First-principles data

At the DFT-r2SCAN level, a neutral silicon interstitial in FeB-type HfSi (32-atom supercell) shows a DOS within ~0.4 eV of EF of 0.315 states/eV per atom.

According to DFT-r2SCAN, a neutral iron interstitial in C16 Zr2Fe (24-atom supercell) has a DOS within ~0.4 eV of EF of 0.891 states/eV per atom.

At the DFT (LDA) level, SnGe3 (P3m1, No. 156) (remark: doubtful) shows a DOS within ~0.4 eV of EF of 0.143 states/eV per atom.

At the DFT-PBE level, indium at the tin position in Heusler LiAg2Sn (Fm-3m, No. 225) (substitution level 1/8) shows a DOS within ~0.4 eV of EF of 0.241 states/eV per atom.

According to WC, InAs (R-3m, No. 166) (biaxially strained by +0.8% in the (111) plane) has a DOS within ~0.4 eV of EF of 0.523 states/eV per atom.

According to DFT-PBE, ZrWN2 (P-6m2, No. 187) has a DOS within ~0.4 eV of EF of 0.371 states/eV per atom.

According to DFT-PBE, BaPtSi (P2_13, No. 198) has a DOS within ~0.4 eV of EF of 0.282 states/eV per atom.

According to AM05, InGaBAs3 (P3m1, No. 156) has a DOS within ~0.4 eV of EF of 0.071 states/eV per atom.